Simulation summary

Within MACE-MPA-0 (machine-learned potential), MgAg2GeSe4 in I-42m (on the lattice of MgAg2SnSe4) is found to have a lowest optical phonon at the zone centre (negative if imaginary) of 39.78 cm⁻¹.

CdO in Fm-3m (+1.6% biaxial strain in the (001) plane) was studied in HISS, where its lowest optical phonon at the zone centre (negative if imaginary) equals 211.6 cm⁻¹.

Within DFT (PBEsol), VPd2Pt intermetallic in P4/mmm (-2.4% biaxial strain in the (100) plane) is found to have a lowest optical phonon at the zone centre (negative if imaginary) of 116.9 cm⁻¹.

Within rev-vdW-DF2, 1T-palladium diselenide (at 20 GPa) is found to have a lowest optical phonon at the zone centre (negative if imaginary) of 135.2 cm⁻¹.

CaNi intermetallic in P6_3/mmc was studied in HSE03 (remark: doubtful), where its lowest optical phonon at the zone centre (negative if imaginary) equals 21.81 cm⁻¹.

Within DFT-LDA, indium cadmium fluoride (In2CdF4) in I4/mmm (+3.6% biaxial strain in the (001) plane) is found to have a lowest optical phonon at the zone centre (negative if imaginary) of 53.88 cm⁻¹.

GaInPAs in P3m1 (-1.6% biaxial strain in the (10-10) plane) was studied in DFT (PBEsol), where its lowest optical phonon at the zone centre (negative if imaginary) equals 31.78 cm⁻¹.

ScLa2Y intermetallic in P4/mmm was studied in DFT (PBEsol), where its lowest optical phonon at the zone centre (negative if imaginary) equals -40.12 cm⁻¹.

Zr4CN3 in Pm-3m was studied in r2SCAN meta-GGA, where its lowest optical phonon at the zone centre (negative if imaginary) equals 205.9 cm⁻¹.

Within HSE06 hybrid DFT, gadolinium scandium carbide (Gd3ScC) in Pm-3m (on the lattice of Gd3ScO) is found to have a lowest optical phonon at the zone centre (negative if imaginary) of 30.59 cm⁻¹.

Al4CdAs4Te in R3m (on the lattice of CdAl4P4Te) was studied in r2SCAN meta-GGA, where its lowest optical phonon at the zone centre (negative if imaginary) equals 18.93 cm⁻¹.

MoNbSi4C6 in P3m1 was studied in r2SCAN meta-GGA, where its lowest optical phonon at the zone centre (negative if imaginary) equals 66.59 cm⁻¹.

Within r2SCAN meta-GGA, Sr2SeS2 in C2/m (on the lattice of Ba2SeS2) is found to have a lowest optical phonon at the zone centre (negative if imaginary) of -71.25 cm⁻¹, a mean electronic relative permittivity of 5.389 and a long-wavelength refractive index (mean over directions) of 2.321.

zinc orthogermanate (Zn2GeO4) in I-42m (on the lattice of Zn2SiO4) was studied in PET-OMat-S (machine-learned potential), where its lowest optical phonon at the zone centre (negative if imaginary) equals 131.4 cm⁻¹.

barium gold phosphide (BaAu2P4) in Fddd was studied in HSE06 hybrid DFT, where its lowest optical phonon at the zone centre (negative if imaginary) equals 20.03 cm⁻¹.

Within r2SCAN meta-GGA, BeK2GeTe4 in I-4 (+3% biaxial strain in the (001) plane) is found to have a lowest optical phonon at the zone centre (negative if imaginary) of 39.43 cm⁻¹, a mean electronic relative permittivity of 6.955 and a long-wavelength refractive index (mean over directions) of 2.637.

Within DFT (PBEsol), Ta3Cr intermetallic in P4/mmm (+2% biaxial strain in the (100) plane) is found to have a lowest optical phonon at the zone centre (negative if imaginary) of 92.37 cm⁻¹.

Within DFT (PBEsol), lithium copper germanide (LiCu6Ge) in P-6m2 is found to have a lowest optical phonon at the zone centre (negative if imaginary) of 101.7 cm⁻¹, a resistivity from phonons at 300 K (in the basal plane) of 10.34 μΩ cm, a resistivity from phonons at 300 K (along c) of 6.229 μΩ cm, an electron-phonon coupling constant λ of 0.292 and an electrons' mean free path at 300 K of 14.30 nm.

BaAuSn intermetallic in P6_3/mmc was studied in PET-MAD-S 1.6 (machine-learned potential), where its lowest optical phonon at the zone centre (negative if imaginary) equals 44.15 cm⁻¹.

Zr5TiSn2 intermetallic in I4/mmm (+3% shear strain between [001] and [110]) was studied in r2SCAN meta-GGA, where its lowest optical phonon at the zone centre (negative if imaginary) equals 40.23 cm⁻¹.

Ge9C in R3m (+1.6% uniaxial strain along [0001], other dimensions held) was studied in r2SCAN meta-GGA, where its lowest optical phonon at the zone centre (negative if imaginary) equals 51.30 cm⁻¹.

TeCl3 in Cm (at 2 GPa) was studied in MACE-MPA-0+D3(BJ) (machine-learned potential), where its lowest optical phonon at the zone centre (negative if imaginary) equals 24.05 cm⁻¹.

Na5HBr3F in Cm was studied in SevenNet-l3i5 (machine-learned potential), where its lowest optical phonon at the zone centre (negative if imaginary) equals -51.34 cm⁻¹.

Within DFT (PBEsol), Lu2PtAl3 intermetallic in R-3m is found to have a lowest optical phonon at the zone centre (negative if imaginary) of 82.14 cm⁻¹, a resistivity from phonons at 300 K (in the basal plane) of 26.62 μΩ cm, a resistivity from phonons at 300 K (along c) of 19.50 μΩ cm, an electron-phonon coupling constant λ of 0.416 and an electrons' mean free path at 300 K of 5.700 nm.

Within DFT (PBEsol), KMg4Bi3 intermetallic in R-3m is found to have a lowest optical phonon at the zone centre (negative if imaginary) of 36.42 cm⁻¹.

Within PET-MAD-S 1.6+D3(BJ) (machine-learned potential), H5NI2 in Imm2 is found to have a lowest optical phonon at the zone centre (negative if imaginary) of 30.43 cm⁻¹.

Within DFT (PBEsol), lanthanum cobalt antimonide (La3CoSb) in Pm-3m is found to have a lowest optical phonon at the zone centre (negative if imaginary) of 51.15 cm⁻¹.

NiCu3Al4 in P4/mmm was studied in DFT (PBEsol), where its lowest optical phonon at the zone centre (negative if imaginary) equals 100.2 cm⁻¹.

MoTiCN in P-3m1 was studied in PET-MAD-S 1.6 (machine-learned potential), where its lowest optical phonon at the zone centre (negative if imaginary) equals 123.2 cm⁻¹.

Sn3Ge5 in Pmm2 was studied in SevenNet-l3i5 (machine-learned potential), where its lowest optical phonon at the zone centre (negative if imaginary) equals 44.39 cm⁻¹.

Within r2SCAN+D3(BJ)-ATM, YNbO4 in I41/amd (on the lattice of YVO4) is found to have a lowest optical phonon at the zone centre (negative if imaginary) of -98.25 cm⁻¹, a mean electronic relative permittivity of 3.894, a long-wavelength refractive index (mean over directions) of 1.973 and a birefringence (extraordinary less ordinary index) of 0.133.

TiCuB in Cmcm (-2.25% biaxial strain in the (001) plane, other dimensions held) was studied in r2SCAN meta-GGA, where its lowest optical phonon at the zone centre (negative if imaginary) equals 196.8 cm⁻¹.